Task: estimate the r2SCAN+rVV10 result for CsNiCl3-type cesium cadmium bromide.
Answer: Kurtz–Perry effective second-harmonic generation coefficient dKP 0.00 pm/V and largest second-harmonic generation d coefficient for all-parallel polarisations 0.00 pm/V

Q: What does DFT (r2SCAN) give for BaBS₃ (space group #1)?
A: The Kurtz–Perry effective second-harmonic generation coefficient dKP is 6.00 pm/V, the largest second-harmonic generation d coefficient for all-parallel polarisations is 11.5 pm/V and the Miller δ is 0.148 pm/V.

Task: estimate the DFT (r2SCAN) result for BiCa₄SbO (space group #107).
Answer: Kurtz–Perry effective second-harmonic generation coefficient dKP 2.53 pm/V, largest second-harmonic generation d coefficient for all-parallel polarisations 2.81 pm/V and Miller δ 0.007 pm/V

Task: estimate the DFT (r2SCAN) result for IrZrSb (space group #216).
Answer: Kurtz–Perry effective second-harmonic generation coefficient dKP 45.0 pm/V, largest second-harmonic generation d coefficient for all-parallel polarisations 61.5 pm/V, refractive index 3.832 and Miller δ 0.018 pm/V

Q: What does DFT (r2SCAN) give for Mg2TeSe (space group P3m1)?
A: The Kurtz–Perry effective second-harmonic generation coefficient dKP is 2.77 pm/V, the largest second-harmonic generation d coefficient for all-parallel polarisations is 4.16 pm/V and the Miller δ is 0.056 pm/V.

Task: estimate the DFT (r2SCAN) result for SrB4O7 (space group Pmn21).
Answer: Kurtz–Perry effective second-harmonic generation coefficient dKP 0.86 pm/V, largest second-harmonic generation d coefficient for all-parallel polarisations 1.59 pm/V and Miller δ 0.102 pm/V

Q: What does DFT (r2SCAN) give for In₈Ba₈O₁₉ (space group #8)?
A: The Kurtz–Perry effective second-harmonic generation coefficient dKP is 1.54 pm/V, the largest second-harmonic generation d coefficient for all-parallel polarisations is 2.69 pm/V and the Miller δ is 0.040 pm/V.

Task: estimate the DFT (r2SCAN) result for SrSnSi3O9 (space group P-6c2).
Answer: Kurtz–Perry effective second-harmonic generation coefficient dKP 0.39 pm/V, largest second-harmonic generation d coefficient for all-parallel polarisations 0.57 pm/V and Miller δ 0.078 pm/V

Task: estimate the DFT (r2SCAN) result for Cu₄La₄O₄SeS₃ (space group #99).
Answer: Kurtz–Perry effective second-harmonic generation coefficient dKP 0.57 pm/V, largest second-harmonic generation d coefficient for all-parallel polarisations 0.68 pm/V and Miller δ 0.003 pm/V

Task: estimate the DFT (r2SCAN) result for MoTiY₂O₈ (space group #82).
Answer: Kurtz–Perry effective second-harmonic generation coefficient dKP 5.34 pm/V, largest second-harmonic generation d coefficient for all-parallel polarisations 7.30 pm/V and Miller δ 0.113 pm/V

Task: estimate the DFT (r2SCAN) result for SrWN3 (space group P1).
Answer: Kurtz–Perry effective second-harmonic generation coefficient dKP 52.3 pm/V, largest second-harmonic generation d coefficient for all-parallel polarisations 114 pm/V and Miller δ 0.217 pm/V

Task: estimate the DFT (r2SCAN) result for ZnBe2S3 (space group Fdd2).
Answer: Kurtz–Perry effective second-harmonic generation coefficient dKP 3.99 pm/V, largest second-harmonic generation d coefficient for all-parallel polarisations 5.47 pm/V and Miller δ 0.056 pm/V

Task: estimate the DFT (r2SCAN) result for Ba₅B₃O₉Cl (space group #20).
Answer: Kurtz–Perry effective second-harmonic generation coefficient dKP 0.49 pm/V, largest second-harmonic generation d coefficient for all-parallel polarisations 0.67 pm/V and Miller δ 0.054 pm/V

Task: estimate the DFT (r2SCAN) result for SnGaAgTe₄ (space group #82).
Answer: Kurtz–Perry effective second-harmonic generation coefficient dKP 171 pm/V, largest second-harmonic generation d coefficient for all-parallel polarisations 233 pm/V and Miller δ 0.196 pm/V

Q: What does DFT (r2SCAN) give for alpha-B2O3 (space group P3121)?
A: The Kurtz–Perry effective second-harmonic generation coefficient dKP is 1.05 pm/V, the largest second-harmonic generation d coefficient for all-parallel polarisations is 1.53 pm/V and the Miller δ is 0.218 pm/V.

Q: What does DFT (r2SCAN) give for PbO (space group Aem2)?
A: The Kurtz–Perry effective second-harmonic generation coefficient dKP is 8.14 pm/V, the largest second-harmonic generation d coefficient for all-parallel polarisations is 12.0 pm/V and the Miller δ is 0.043 pm/V.

Q: What does DFT (r2SCAN) give for La(HCO2)3 (space group R3m)?
A: The Kurtz–Perry effective second-harmonic generation coefficient dKP is 1.55 pm/V, the largest second-harmonic generation d coefficient for all-parallel polarisations is 2.18 pm/V and the Miller δ is 0.223 pm/V.

Q: What does DFT (r2SCAN) give for luzonite-type In₀.₂₅Ga₀.₇₅N?
A: The Kurtz–Perry effective second-harmonic generation coefficient dKP is 1.28 pm/V, the largest second-harmonic generation d coefficient for all-parallel polarisations is 1.74 pm/V, the refractive index is 2.48 and the Miller δ is 0.009 pm/V.

Q: What does DFT (r2SCAN) give for ordered CdSe₀.₇₅S₀.₂₅ (space group #31)?
A: The Kurtz–Perry effective second-harmonic generation coefficient dKP is 13.1 pm/V, the largest second-harmonic generation d coefficient for all-parallel polarisations is 25.0 pm/V and the Miller δ is 0.098 pm/V.

Task: estimate the DFT (r2SCAN) result for Zn₂OSe (space group #122).
Answer: Kurtz–Perry effective second-harmonic generation coefficient dKP 4.44 pm/V, largest second-harmonic generation d coefficient for all-parallel polarisations 6.07 pm/V and Miller δ 0.034 pm/V

Task: estimate the DFT (r2SCAN) result for RhSeF (space group #156).
Answer: Kurtz–Perry effective second-harmonic generation coefficient dKP 64.7 pm/V, largest second-harmonic generation d coefficient for all-parallel polarisations 98.8 pm/V and Miller δ 0.111 pm/V

Task: estimate the DFT (r2SCAN) result for BeP2O6 (space group C2221).
Answer: Kurtz–Perry effective second-harmonic generation coefficient dKP 0.22 pm/V, largest second-harmonic generation d coefficient for all-parallel polarisations 0.31 pm/V and Miller δ 0.102 pm/V

Q: What does DFT (r2SCAN) give for MgCd3Se4 (space group P-43m)?
A: The Kurtz–Perry effective second-harmonic generation coefficient dKP is 16.5 pm/V, the largest second-harmonic generation d coefficient for all-parallel polarisations is 22.6 pm/V, the refractive index is 2.398 and the Miller δ is 0.154 pm/V.

Q: What does DFT (r2SCAN) give for CsSbClF₃ (space group #121)?
A: The Kurtz–Perry effective second-harmonic generation coefficient dKP is 0.09 pm/V, the largest second-harmonic generation d coefficient for all-parallel polarisations is 0.13 pm/V and the Miller δ is 0.018 pm/V.